First-principles data

Crystal, Symmetry, Functional, Modulus of elasticity in shear [GPa], Modulus of elasticity [GPa], ν, Density [g/cc], Bulk modulus B [GPa], Elastic anisotropy (universal index)
V5WMo6, Immm, r2SCAN meta-GGA, 85.4, 230, 0.35, 9.64, 249, 0.74